Simulation summary

r2SCAN predicts that CsLaF4 (Pnma) has a bulk modulus of 58 GPa.
r2SCAN gives GaRbO$_{2}$ (Pbca) a bulk modulus of 69 GPa.
r2SCAN+rVV10 gives PbSrTe$_{2}$ (P$\bar{3}$m1) a bulk modulus of 40 GPa.
r2SCAN predicts that ZnPb$_{2}$SeF$_{4}$ (Pmn2$_{1}$) has a bulk modulus of 57 GPa.